compound & space group & case & method & result \\
\hline
O4 Si1 Zr1 & Cmmm & under 3 GPa pressure & PBE0@PBE & calculated direct gap E$_g$,dir 4.220 eV \\
In1 Ni1 Pr4 & F-43m & - & DFT (PBE) & lattice parameter a 14.10 angstrom \\